Simulation summary

Formula; Symmetry; Case; Method; Result
ordered Sn0.5Ge0.5O; #129; +1.5% biaxial strain in the (001) plane; r2SCAN+rVV10; lowest zone-centre optic mode frequency (negative when imaginary) -75.69 cm⁻¹
MgInAlO4; #160; at 1.5 GPa; GGA-PBE; "lowest zone-centre optic mode frequency (negative when imaginary) 117.8 cm⁻¹; mean clamped-ion dielectric constant 3.622; polarization-averaged long-wavelength refractive index 1.903; linear birefringence (e-ray index minus o-ray index) -0.093"
SrCl2; #58; on the lattice of CaCl2; PET-OMAD-S (machine-learned potential); lowest zone-centre optic mode frequency (negative when imaginary) -36.93 cm⁻¹
TiWCo6; #123; -; EAM (force field); lowest zone-centre optic mode frequency (negative when imaginary) 85.20 cm⁻¹